{"compound": "an O vacancy near the interface of monoclinic HfO2(001) on amorphous SiO2", "system": "1.5 Å into the monoclinic HfO2 from interface 1, total charge +2, reaction: H in the O vacancy + H on a nearby anion → the vacancy + H2", "method": "HISS + transition-state theory with a kT/h prefactor", "remark": "one path at one site in one model; not checked against measurements", "decadic logarithm of the forward rate constant in 1/s, corrected for zero-point energy, at 125 °C": -9.2, "decadic logarithm of the forward rate constant in 1/s, corrected for zero-point energy, at 400 °C": 0.1, "log10(k_rev/s⁻¹) with zero-point energy correction at 125 °C": 10.1, "log10(k_rev/s⁻¹) with zero-point energy correction at 400 °C": 11.5}
{"compound": "Al(N(CH3)2)Cp adsorbed on Al/Co-terminated CoAl(110)", "method": "rev-vdW-DF2", "remark": "this method missed its lab check", "formation energy referenced to solid Al and gas-phase CH4, NH3 and H2 [eV]": 4.58}
{"compound": "D88 Ti5Si3", "system": "geometry optimized at the r²SCAN level", "method": "HSE", "average Fermi velocity [×10⁵ m/s]": 3.89}
{"compound": "gas-phase DEA pathway from RhH(PF3) to the fragment anion PF3⁻ and its neutral counterpart RhH", "method": "PBE0-D3(BJ)//ωB97X-D3(BJ)", "remark": "not checked against measurements", "reaction threshold energy from thermochemistry at 0 K [eV]": 2.24}
{"compound": "gaseous HfCp2(OH)⁺", "system": "singlet, cation of: bis(cyclopentadienyl)(hydroxo)hafnium", "method": "ωB97X-D3(BJ)", "zero-point energy [eV]": 4.993}
{"compound": "amorphous SiO2 with 4.1 OH per nm²", "system": "reaction [C4H9O3P]H* + HfCp2Me2 → [C4H9O3P]Hf(C5H5)2Me* + CH4 (HfCp2Me2 = bis(cyclopentadienyl)dimethylhafnium) at a full inhibitor layer of butylphosphonic acid (bound by BuPO3H2 + OH* → PC4H10O3* + H2O; 3.4 per nm²), 1.45 nm² cell", "method": "r2SCAN+rVV10", "remark": "not checked against measurements; one patch of a glass that a learned potential made; the slab has a lower form", "transition-state energy relative to the separated reactants [eV]": -0.14, "E_TS − E_IS, with the adsorbed state as initial state (IS) [eV]": 0.70, "energy change of reaction from isolated reactants to adsorbed products [eV]": -2.02, "reaction energy from the separated reactants to the separated products [eV]": -2.11}
{"compound": "InGaZnO4 (amorphous, bare surface)", "system": "surface O atom (bonded to 2 Ga and Zn; 3.1 Å below the surface's top heavy atom)", "method": "r2SCAN ΔSCF on r2SCAN+rVV10 geometries", "remark": "its lab check passed, but had no case like this; one small patch, and a learned potential made the glass", "O 1s CEBE (vs. vacuum, calibrated to one measured line) [eV]": 536.43, "ΔE_B(O 1s) relative to the substrate line [eV]": 0.40, "O 1s initial-state shift vs. the substrate line [eV]": 0.19, "final-state (screening) contribution to the O 1s binding energy shift from the substrate line [eV]": 0.21}
{"compound": "amorphous In-Ga-Zn oxide (In:Ga:Zn = 2:1:1)", "system": "O atom (bonded to 3 In and 1 Zn; 3.94 Å from the defect) at an O vacancy (charge 0; the missing O was bonded to 2 In, 1 Ga and 1 Zn; nearest metals Ga at 1.7 Å, In at 2.0 Å, In at 2.2 Å, Zn at 2.2 Å and Zn at 3.1 Å)", "method": "LAK on r2SCAN geometries", "remark": "such values missed their lab check; a learned potential made the glass; it may ionize in a larger cell", "nuclear quadrupole coupling constant C_Q of ¹⁷O [MHz]": -1.43}
{"compound": "baddeleyite-type HfO2", "system": "interstitial Ir atom, μ_tot(q = 0) = 1 μB, μ_tot(q = -1) = 0 μB, q = -1 in a metastable atomic configuration", "method": "r²SCAN", "remark": "one charge is never the lowest (negative U); such values missed their lab check", "Franck–Condon energy E_FC in final charge state 0, from the ground-state geometry of initial charge state -1 [eV]": 1.25, "electron–phonon coupling strength (Huang–Rhys factor) in charge state 0, from the geometry of charge state -1": 43, "energy of the effective phonon mode at charge 0, 1D configuration coordinate for the 0/-1 transition [meV]": 25, "Franck–Condon energy E_FC in final charge state -1, from the ground-state geometry of initial charge state 0 [eV]": 1.27, "electron–phonon coupling strength (Huang–Rhys factor) in charge state -1, from the geometry of charge state 0": 40, "energy of the effective phonon mode at charge -1, 1D configuration coordinate for the 0/-1 transition [meV]": 27}
{"compound": "AlIr", "space_group": "Pm-3m", "system": "interstitial H diffusion, tunneling neglected", "method": "r2SCAN + harmonic transition-state theory", "remark": "not checked against measurements; the real crystal is probably full of vacancies, unlike this ideal one; most of the impurity would be trapped at vacancies, so a measured diffusivity would be lower", "common logarithm of the diffusion constant in m² s⁻¹ at 100 °C": -14.9, "common logarithm of the diffusion constant in m² s⁻¹ at 400 °C": -11.0, "common logarithm of the diffusion constant in m² s⁻¹ at 800 °C": -9.2, "activation energy for diffusion from the Arrhenius slope at 400 °C [eV]": 0.65, "log10 D_0 (D_0 in m²/s, T = 400 °C)": -6.2}
{"compound": "gas-phase oxidative addition of SiH4 to Rh(Me-amd)(CO) to give RhH(Me-amd)(SiH3)(CO)", "system": "Me-amd: N,N'-dimethylacetamidinate", "method": "r2SCAN-D4//ωB97X-D3(BJ)", "remark": "the same calculation in ωB97M-V missed its lab check on transition metals' reaction enthalpies; the bond is only partly broken in the product", "H(products) − H(reactants) at 298 K [kJ/mol]": -179.7}
{"compound": "rutile TiO2 codoped with 2 Sc_Ti and 1 Mo_Ti per 8 f.u.", "system": "lowest-energy ordering found, stress-free Imm2 structure, ideal rutile setting with a ≤ b", "method": "GGA-PBEsol", "remark": "not checked against measurements", "unit cell parameter a [Å]": 4.673, "lattice parameter b [Å]": 4.673, "c-axis lattice constant [Å]": 3.030, "V per formula unit [Å^3]": 33.05, "maximum absolute deviation of the lattice angles α, β, γ from 90° [degrees]": 2.7}
{"compound": "bare Pnma-NiSi(010) (shortest cell edge along b)", "system": "O atom (bonded to N, and to Si of the surface) of intact adsorbed N2O, adsorbed at an areal density of 0.89/nm²", "method": "RPBE ΔSCF on r2SCAN+rVV10 geometries", "remark": "not checked against measurements; the thin slab distorts; the surface is metastable, as it has a lower form; at best metastable, as a reacted form is lower; a bond of the surface opens", "O 1s core-level shift (CLS) from O bound to N in gas-phase N2O after conversion to the vacuum scale by adding the adsorbate-free surface's work function [eV]": -6.04}
{"compound": "amorphous gallium zinc oxide with an atomic Ga:Zn ratio of 1:5", "system": "H atom (neighbours Zn at 1.77 Å (which has 4 O), Zn at 1.83 Å (3 O); nearest O at 2.49 and 2.50 Å) with the most spin in its sphere at interstitial H (charge 0; as H on metal; nearest metals Zn at 1.8 Å, Zn at 1.8 Å, Zn at 2.6 Å, Zn at 2.7 Å and Zn at 3.1 Å)", "method": "HSE06 on r2SCAN geometries", "remark": "a learned potential made the glass; the structure isn't a minimum in HSE06; this form is never the stable one in HSE06", "A_iso(¹H) [MHz]": 796, "smallest-magnitude eigenvalue of the ¹H hyperfine matrix [MHz]": 794, "¹H hyperfine coupling tensor principal component (intermediate in magnitude) [MHz]": 796, "largest-magnitude principal value of the ¹H hyperfine tensor [MHz]": 799}
{"compound": "gaseous SiCpCl3", "system": "name: trichloro(cyclopentadienyl)silane", "method": "ωB97M-V//ωB97X-D3(BJ)", "Cl 3p contribution to the orbital occupied by the extra electron at the optimized anion geometry [%]": 35, "Si 3p contribution to the orbital occupied by the extra electron at the optimized anion geometry [%]": 28, "Si 3s contribution to the orbital occupied by the extra electron at the optimized anion geometry [%]": 26, "C 2p contribution to the orbital occupied by the extra electron at the optimized anion geometry [%]": 4, "weight of the relaxed anion's excess-electron orbital outside the span of the occupied free-atom shells [%]": 4, "excess-electron orbital RMS radius (optimised anion) [Å]": 2.1}
{"compound": "NiAs-type NiBi", "space_group": "P63/mmc", "method": "LAK", "remark": "not checked against measurements", "specific Sharvin conductance, (0001) plane [×10¹⁵ S/m²]": 0.804, "specific Sharvin conductance, (10-10) plane [×10¹⁵ S/m²]": 0.834, "specific Sharvin conductance, (11-20) plane [×10¹⁵ S/m²]": 0.855, "specific Sharvin conductance, (10-11) plane [×10¹⁵ S/m²]": 0.812, "orientation-averaged ballistic conductance per unit area [×10¹⁵ S/m²]": 0.813}